DFT results

Task: estimate the PBEsol result for rhombohedral In₂Ta₃ (R3̄m, #166) (at 2 GPa).
Answer: DOS near EF (about ±0.2 eV) 0.610 states/eV per atom

Task: estimate the v2-sregTM result for rhombohedral Ti₂Zr₂CN₃ (R3m, #160).
Answer: DOS near EF (about ±0.2 eV) 0.353 states/eV per atom

Task: estimate the LAK result for Ni2AuIn (P4/mmm) (+1.5% biaxial strain in the (100) plane, other dimensions held).
Answer: DOS near EF (about ±0.2 eV) 0.313 states/eV per atom and mean Fermi velocity ⟨vF⟩ 3.892 10⁵ m/s

Task: estimate the r2SCAN result for monoclinic ZrHfSr₂Sb₄ (P2/m, #10) (on the lattice of Ca2HfZrSb4).
Answer: DOS near EF (about ±0.2 eV) 0.164 states/eV per atom

Task: estimate the r2SCAN result for orthorhombic Cu₂GeS₃ (Imm2, #44) (+4.5% biaxial strain in the (100) plane).
Answer: DOS near EF (about ±0.2 eV) 0.043 states/eV per atom and mean in-plane stress σ∥ (positive = tensile) 5.999 GPa

Q: What does optB88-vdW give for cubic MnCaO₃ (Pm3̄m, #221) (remark: not the ground state)?
A: The DOS near EF (about ±0.2 eV) is 0.420 states/eV per atom, the spin polarisation in the vicinity of the Fermi level is 88.88 % and the largest local magnetic moment (spin contribution) is 2.552 μB.
Experiment gives MnCaO3 (perovskite, Pnma) an ordered moment of 2.6 μB (for Mn, neutron diffraction).

Task: estimate the optB88-vdW result for tetragonal In₃AgHf₄ (I4/mmm, #139).
Answer: DOS near EF (about ±0.2 eV) 0.773 states/eV per atom

Task: estimate the mBEEF result for rhombohedral ZnRh₂Ba₂ (R3̄m, #166).
Answer: DOS near EF (about ±0.2 eV) 0.611 states/eV per atom

Q: What does PBEsol give for tetragonal Al₂NiAg₂Ru₃ (P4/mmm, #123)?
A: The DOS near EF (about ±0.2 eV) is 1.064 states/eV per atom, the spin polarisation in the vicinity of the Fermi level is -1.42 % and the largest local magnetic moment (spin contribution) is 1.133 μB.

Q: What does r2SCAN+SOC give for tetragonal CrBaS₂ (P4/nmm, #129) (+1.5% biaxial strain in the (001) plane)?
A: The DOS near EF (about ±0.2 eV) is 0.140 states/eV per atom, the largest local magnetic moment (spin contribution) is 3.643 μB and the magnitude of the largest atomic orbital magnetic moment is 0.020 μB.

Task: estimate the optPBE-vdW result for orthorhombic Cu₄AuRh (Pmmm, #47).
Answer: DOS near EF (about ±0.2 eV) 0.707 states/eV per atom

Q: What does HSE06 give for orthorhombic SnCdMg₂Se₄ (Pmm2, #25)?
A: The DOS near EF (about ±0.2 eV) is 0.049 states/eV per atom.